Computed values

GGA-PBE run on In₃Ga₃Se₂STe₃, sheet (remark: doubtful: it includes the strain energy of another functional's geometry) finished: energy of mixing from InGaSeTe and InGaSTe as such sheets = -1.815 meV/atom